First-principles data

isolated neutral Ar–Sr diatomic system, lowest electronic state found, relative to the separate atoms by scalar-relativistic ωB97M-V (remark: not checked against measurements) => interatomic potential energy U(r) at r = 0.25 Å 7541.5 eV, interatomic potential energy U(r) at r = 0.3 Å 4935.9 eV, interatomic potential energy U(r) at r = 0.35 Å 3429.0 eV, interatomic potential energy U(r) at r = 0.4 Å 2472.7 eV, interatomic potential energy U(r) at r = 0.45 Å 1765.1 eV, interatomic potential energy U(r) at r = 0.5 Å 1286.0 eV
bare Si(100) slab with p(2×2) dimer buckling, O atom (bonded to H and C) of intact adsorbed hexafluoroacetylacetone (enol), coverage 0.85 per nm² by PBEsol ΔSCF on r²SCAN+rVV10 geometries (remark: not checked against measurements) => core-level O 1s binding-energy shift (relative to O bonded to H and C in gaseous Hhfac) -2.55 eV
the gas-phase ion-pair formation e⁻ + Y(MeCp)3 → Y(MeCp)2⁺ + MeCp⁻ + e⁻ by r²SCAN-D4//ωB97X-D3(BJ) (remark: not checked against measurements) => minimum energy thermochemically required for the reaction at 0 K 6.92 eV
single H2 molecule on pristine free-standing 2D SiO2 (hexagonal bilayer), at the transition state for passing through by r²SCAN+rVV10 => computed electronic bandgap at the Gamma point (periodic sheet, 84 atoms) 6.13 eV
Pt3I8 (P41212) by rev-vdW-DF2 (remark: not checked against measurements) => formation energy from the elements (from solid Pt and I₂ gas) -0.41 eV atom⁻¹
RhCl(CO)2 + Si → Rh(CO)2 + SiCl reaction with all species adsorbed on Rh(211) by r²SCAN+rVV10//rev-vdW-DF2 (remark: the same calculation in rev-vdW-DF2 missed its lab check; the barrier may be too low, as DFT didn't follow the whole path; a much lower path may exist; the slab's lower magnetic state isn't used) => E_TS − E_IS, with the reactants adsorbed separately as the initial state 1.75 eV
4H-SiC (P63mc, #186), boron replacing carbon (BC), 4H polytype, charge +1, spin 1, on the quasi-cubic site of C, about Cs symmetry, nucleus: Si with 3 C at 1.87 to 1.88 Å and 1 B at 2.01 Å, 2.01 Å from the atom with the most spin by PBEsol on HSE06 geometries (remark: the ground state is unsure; the isotropic part lacks core polarization) => isotropic part of the ²⁹Si hyperfine tensor -3.50 MHz, anisotropic ²⁹Si hyperfine constant b (A∥ = a + 2b) -5.90 MHz
gas-phase silyl group transfer between SiH3N(CH3)2 and SiH2Cl2 producing SiH3SiHCl2 and HN(CH3)2 by ωB97X-D3(BJ) => molar activation entropy from infinitely separated reactants along the singlet reaction path at 1 bar and 298 K -170.0 J/(mol K), ZPE correction to the singlet barrier height measured from the isolated reactants 10.9 kJ mol⁻¹
amorphous 4:2:3 indium-gallium-zinc oxide, Zn atom (bonded to 4 O; 3.95 Å from the defect) at an O vacancy holding two H (charge +2; as one H on metal and a hydroxyl; the missing O was bonded to 2 In and 2 Ga; nearest metals Ga at 1.8 Å, Ga at 2.2 Å, In at 2.4 Å, In at 2.5 Å and Zn at 3.5 Å) by DFT-r2SCAN (remark: such values missed their lab check; a learned potential made the glass) => ⁶⁷Zn NQCC (C_Q) 19.4 MHz, η (EFG) 0.50
porous organosilicate glass (SiCOH) with two methyl groups to three Si (modelled as Si27C18O45H54), reaction Si-CH3 + HCl → Si-Cl + CH4 of one molecule with one Si-CH3 bond, at one 1.84 Å bond picked for a low product, with the attacked Si bonded to 3 O and 1 C, and the leaving C to 3 H and 1 Si at angles of 110°, 111° and 111° to the bond by r²SCAN on r²SCAN+rVV10 geometries (remark: the same calculation in r2SCAN+rVV10 missed its lab check on reaction energies; the glass is a bond-switching model) => reaction energy (relative to the gas-phase molecule and pristine glass, by-product in the gas phase, negative if exothermic) -1.10 eV
incoming C atom adsorbed on Mo(110) with 10.7 O per nm² already on the surface, 1.12 nm² cell by rev-vdW-DF2 (remark: this method missed its lab check on clean surfaces; the layer has a lower arrangement that the search missed) => reaction energy of formation from gaseous CH4 and gaseous H2 0.98 eV, adsorption energy difference from the bare surface (positive if weaker) 0.11 eV
amorphous Ga-Zn oxide (Ga:Zn = 1:5), O atom (bonded to 1 Ga and 2 Zn; 3.56 Å from the defect) at interstitial H (charge +1; as a hydroxyl; nearest metals Zn at 2.4 Å, Zn at 2.6 Å, Zn at 2.6 Å, Zn at 3.0 Å and Ga at 3.0 Å) by LAK on r²SCAN geometries (remark: such values missed their lab check; a learned potential made the glass) => oxygen-17 quadrupolar coupling C_Q 4.76 MHz
additional F atom in a-WN, mean over cells by r²SCAN on a learned potential's geometries (remark: a learned potential made the glass; too high, as those sites weren't relaxed in DFT) => median energy of its other sites above the most stable 2.33 eV
hydrolytic Si–N scission mediated by aqueous H3PO4 in a Si(NH2)3-NHSiF3 cluster representing silicon nitride, 3 further explicit waters, etchant at 1 mol/L, associative path by ωB97M-V/SMD//B3LYP-D4 (remark: this method missed its lab check; probably overstates the barrier, as another protonated group would leave first; ωB97M-V's Si-N barriers are far below those from measured etch rates) => overall free-energy barrier ΔG‡ (25 °C, largest climb from the reactants or any earlier minimum, even an off-pathway one) 117.9 kJ mol⁻¹, log₁₀(k_TST/s⁻¹) per bond (25 °C, [etchant] = 1 M) -7.9
isolated neutral Fe–Cd diatomic system, lowest electronic state found, positive if the Cd end is positive by scalar-relativistic r²SCAN => dipole moment at a separation of 1.3 Å -1.03 D, dipole moment at a separation of 1.4 Å -2.07 D, dipole moment at a separation of 1.5 Å 0.18 D, dipole moment at a separation of 1.6 Å 0.15 D, dipole moment at a separation of 1.8 Å -0.38 D, dipole moment at a separation of 2 Å -0.34 D
fluorine incorporated in place of oxygen in an amorphous oxide of In, Ga and Zn in the atomic ratio 3:1:2, at an O site originally bonded to In at 2.03 Å, In at 2.05 Å, In at 2.08 Å by DFT-r2SCAN (remark: a learned potential made the glass; not checked against measurements; one site in one model) => O vacancy filling energy relative to ½F2 (q = 0 empty, q = +1 filled, E_F at the CBM, negative if exothermic) -4.70 eV, O vacancy filling energy relative to ½F2 (q = +2 empty, q = +1 filled, E_F at the CBM, negative if exothermic) -5.30 eV
monoclinic InGaZnO4 (P2/m, #10), defect pair of a zinc-site vacancy and a gallium-on-zinc antisite (VZn–GaZn), Ga and Zn ordered in rows, charge 0, spin 1/2, about Cs symmetry, nucleus: In with 6 O at 2.13 to 2.24 Å, 2.22 Å from the atom with the most spin, mean of 2 alike by DFT-HSE06 (remark: this charge is never the stable one; the isotropic part lacks core polarization) => ¹¹⁵In hyperfine A-tensor eigenvalue with the smallest absolute value -166 MHz, ¹¹⁵In A-tensor principal component (middle in magnitude) -169 MHz, ¹¹⁵In HFC tensor principal value of greatest magnitude -170 MHz
amorphous 4:1:1 indium-gallium-zinc oxide, O atom (bonded to 3 In and 1 Zn; 3.00 Å from the defect) at interstitial H (charge -1; as a hydroxyl; nearest metals Ga at 2.3 Å, In at 2.4 Å, In at 2.6 Å, Zn at 2.7 Å and In at 2.7 Å) by DFT-r2SCAN (remark: such values missed their lab check; a learned potential made the glass; metals trap two of the electrons, and in HSE06 such forms are almost never as stable as charge +1) => oxygen-17 quadrupolar coupling C_Q 2.65 MHz, η (EFG) 0.55
monoclinic HfO2 (P21/c, #14), interstitial silver (Ag_{i}), net spin 0 μB at charge +1 and 1 μB at charge 0 by DFT-r2SCAN (remark: one charge is never the lowest (negative U)) => generalized coordinate change ΔQ, charge states +1/0 2.62 amu^½ Å, largest atomic displacement between the +1 and 0 charge states 0.16 Å
B–N bond cleavage in adsorbed BN, leaving B* and N*, on NiAl(110) with mixed Al/Ni termination by harmonic transition-state theory on optB88-vdW//rev-vdW-DF2 (remark: the same calculation in rev-vdW-DF2 missed its lab check on barriers) => log10 of the forward rate constant in s⁻¹ at 200 °C -5.5, log10 of the forward rate constant in s⁻¹ at 300 °C -2.2, log10 of the forward rate constant in s⁻¹ at 400 °C 0.1, base-10 logarithm of the per-site reverse rate constant in s⁻¹ at 300 °C and unit coverages 3.8
amorphous Si3N4 with 4.3 NH2 and 4.3 NH per nm², carrying the product of N-H* + RuCp2 → N-Ru(C5H5)* + CpH, reaction Ru(C5H5)* + H2 → RuH* + CpH, 1.16 nm² cell, gas at 10 Pa by transition-state theory on ωB97M-V//r²SCAN+rVV10 (remark: not checked against measurements; from a constrained structure, not a true saddle; its edge-sharing tetrahedra may be unusually reactive; one patch of a glass that a learned potential made; the reference surface relaxed to a lower form; the slab has a lower form; the surface rearranged as it relaxed; with estimated vibrations) => common logarithm of the net per-site reaction rate in s⁻¹ at 150 °C, competition from other reactions ignored -26.4, common logarithm of the net per-site reaction rate in s⁻¹ at 250 °C, competition from other reactions ignored -20.1, common logarithm of the net per-site reaction rate in s⁻¹ at 350 °C, competition from other reactions ignored -15.8, common logarithm of the net per-site reaction rate in s⁻¹ at 450 °C, competition from other reactions ignored -12.7
H-passivated Si(001)-(2×1) with one As atom immediately below the reaction site, reaction H* + H* → H2(g) (recombinative desorption) at neighbouring atoms of two dimers in one row (Si-H and Si-H), 2.36 nm² cell by r²SCAN+rVV10 (remark: this method missed its lab check on barriers) => ΔE‡ 1.64 eV, reverse reaction barrier relative to the adsorbed product state 0.35 eV
the gas-phase dissociative ionization e⁻ + TeBr(NH2) → TeBr + NH2⁺ + 2 e⁻ by ωB97M-V//ωB97X-D3(BJ) (remark: not checked against measurements) => minimum energy thermochemically required for the reaction at 0 K 13.38 eV
RP-structured Sr3Ti2O7, (001) film clamped to the lattice of SrMoO3, space group Fmm2, the ideal Ruddlesden-Popper cell's axes a ≤ b by r²SCAN+rVV10 (remark: this method missed its lab check; functionals give different space groups; the cell is polar, so this may be a frozen ferroelectric's response; r2SCAN+rVV10 missed a lab check of how strain shifts anatase's soft mode) => soft-mode frequency along the a axis 81 cm^-1, soft phonon frequency for polarization along b 81 cm^-1, soft TO mode frequency for E ∥ c 197 cm^-1, fraction of the a-axis ionic permittivity due to the soft mode 0.52, soft-mode fraction of the ionic dielectric constant along b 0.52, Δε_soft/ε_ion along c 0.19